Computed values

| formula | case | theory | remark | shortest bond length Pt-Pt [Å] | longest bond length Pt-Pt [Å] | bond length Pt-Si (to the adsorbate) [Å] |
|---|---|---|---|---|---|---|
| adsorbate-free Pt(111) | surface Pt atom (bonded to 9 Pt, and to Si of the adsorbate; 0.2 Å above the adsorbate-free surface's top heavy atom; one of 4 alike) beside reacted Si2Cl6 (split into Cl3Si (on Pt), Cl2Si (on Pt) and Cl (on Pt)), θ = 0.94 nm⁻² | r2SCAN+rVV10 | other products may be lower | 2.72 | 2.93 | 2.29 |